Simulation summary

## Ca3PbSe4 (I4/mmm, no. 139)
TM results
remark: doubtful: it includes the strain energy of another functional's geometry
relative energy E_rel (reference: P4/mmm ordering): -0.546 meV atom⁻¹

## C14H12F4Br2N2 (P2_1/c, no. 14)
LDA results
mean atomic volume: 10.1 Å3/atom